K2SnSeTe [P21/m], +2.25% uniaxial strain along [010], other dimensions held by HSE06 -> calculated energy band gap 1.22 eV
SnMoS2Se2 [C2/m] by HSE06 -> calculated energy band gap 0.00 eV
Hf3Ga2 [P4/mbm], +3% biaxial strain in the (001) plane by HISS -> calculated energy band gap 0.00 eV
cubic NaBaHgBi [F-43m], under biaxial strain of +0.5% in the (111) plane by QSGW -> calculated energy band gap 1.30 eV
trigonal In₃AlNAs₃ [P3m1], under biaxial strain of +1.2% in the (0001) plane by HSE06 -> calculated energy band gap 0.00 eV
monoclinic Al₄N₃P [Cm] by MS-B86bl -> calculated energy band gap 0.57 eV
Ag5Si [Amm2], +2% uniaxial strain along [100] by SCC-DFTB (tight binding) -> calculated energy band gap 0.00 eV
rhombohedral ordered SnS₀.₄Se₀.₄Te₀.₂ [R3m], (10-10) biaxial strain, ε∥ = +1.6%, ε⊥ = 0 by HSE06 -> calculated energy band gap 0.34 eV
monoclinic C₇H₄Cl₂O [P2₁], under biaxial strain of -3% in the (001) plane by HISS -> calculated energy band gap 4.15 eV
rhombohedral SnGeO₃ [R-3], uniaxial [11-20] strain of -1% by HSE06 -> calculated energy band gap 2.71 eV
triclinic C₁₀H₁₄FeN₄O₁₂ [P-1], under 4 GPa by LDA (remark: doubtful: the gap is so narrow that the bands may be crossed or inverted) -> calculated energy band gap 0.03 eV
orthorhombic PbMg₄S₃Se₂ [Imm2] by PBEsol -> calculated energy band gap 1.50 eV
monoclinic Y₃AsS₃ [Cm], using the In₃AsS₃ cell parameters by evGW0@r²SCAN -> calculated energy band gap 2.68 eV
Hf2NiSi2 [C2/m] by HSE06 -> calculated energy band gap 0.00 eV
tetragonal ordered Nb₀.₇₅Ta₀.₂₅Mo [P4/mmm] by LDA -> calculated energy band gap 0.00 eV
monoclinic Pb₃Se₂Te [P2/m] by BEEF-vdW -> calculated energy band gap 0.33 eV